Computed values

Q: What does r²SCAN give for SrEuRu4As4 (P4/mmm)?
A: The bulk modulus is 84 GPa.

Q: What does r²SCAN give for YbEuPCl (P-3m1, trigonal)?
A: The bulk modulus is 38 GPa.